Computed values

Ba2S3 (I4_1md) was studied in HSE06@PBE, where its calculated band gap equals 2.63 eV.